DFT results

r2SCAN0 gives LiScS2 (space group P-3m1) a calculated E_g (direct) of 4.491 eV. r²SCAN predicts that KCaAs (space group P4/nmm) has a heat of formation of -1.0 eV/atom.